DFT results

Compound  Space group  System  Theory  Remark  Result  observed
wurtzite aluminum nitride  -  (10-10) face  r2SCAN+rVV10  -  valence band maximum below the vacuum level 5.83 eV  AlN (P63mc): ionisation energy 9.5 eV (air-exposed epitaxial film, unchanged after sputter and anneal, synchrotron ARUPS)
delafossite AuAlO2  R-3m  -  hybrid DFT (HSE06)  -  computed smallest direct gap 2.67 eV; computed E_g^SOC 1.68 eV  -
Cs3KGe  I-43m  wavelength: 555, thickness: 200  DFT (r2SCAN)  -  a* -5; colour coordinate b* 6; chroma C* 7; solar-weighted absorptance of a planar surface 67 %; T_vis (daylight, 200 nm thick film) 1 %; hyperbolic bandwidth 0.00 eV  -
Tl4TiSnO6  Pmn21  -  r2SCAN+U  -  B_0 18 GPa  -
In16O17  Cm  temperature: 300  DFT (r2SCAN)  -  lattice contribution to the c-axis thermal conductivity at 300 K from Boltzmann transport theory at the r2SCAN level 3.17 W/(m K)  -
Cd2GeTe2Se  R3m  -  r2SCAN+rVV10  -  crystal density 5.83 g/cm^3; decomposition energy (negative if stable) 52 meV atom⁻¹; cohesive energy (E_coh) 2.79 eV atom⁻¹  -
Ba2SbI  R-3m  (0001) face  r2SCAN+rVV10  -  valence band maximum below the vacuum level 4.30 eV  -
La3Ti2Ge4N11  P42bc  (1 1 1) face  DFT (r2SCAN)  may be polar  surface energy σ 1.65 J m-2  -